Calculated properties

HSEsol predicts that Cs$_{12}$Hg$_{11}$Sb$_{12}$Se$_{36}$Sr in No. 8 has a computed band gap with SOC of 1.72 eV, a theoretical density of 5.80 g/cm³ and a decomposition energy ΔE$_d$ (compound minus competing phases) of 47 meV/atom.
r²SCAN gives the sodium thallium oxide NaTlO$_2$ in No. 166 a theoretical density of 8.03 g/cm³, a decomposition energy ΔE$_d$ (compound minus competing phases) of -152 meV/atom and an atomisation energy per atom of 3.41 eV per atom.